Calculated properties

According to GGA-PBE, a two-dimensional (2D) nanosheet of GaS (gallium(II) sulfide) (+6% uniaxial strain in its plane, at right angles to a shortest lattice vector) has an electron affinity of 4.4 eV.

According to DFT-LDA, a sheet of HfTiS6 (+2% biaxial strain in its plane) (remark: doubtful) has an electron affinity of 5.4 eV.

At the r2SCAN meta-GGA level, a two-dimensional (2D) nanosheet of MnBi2Se4 shows an electron affinity of 4.5 eV.

At the GGA-PBEsol level, a two-dimensional (2D) nanosheet of WTeSe (+0.75% biaxial strain in its plane) shows an electron affinity of 3.5 eV.